{"formula": "Se center in Al31Ga16B1N48 at −1% lattice strain", "xc": "VASP (PBEsol, Makov-Payne)", "energy depth of the (+/−) defect level [eV]": -0.0109, "effective correlation energy U [eV]": 0.121, "optical ionization energy [eV]": 0.748}